Compound  Symmetry  Theory  Result
Mg4CuAg3Sb4  Cc  HSE06  theoretical bandgap 0.22 eV
K2CaPb(CO3)2F2  Pmm2  rev-vdW-DF2  net magnetic moment μ 0.00 Bohr magnetons per atom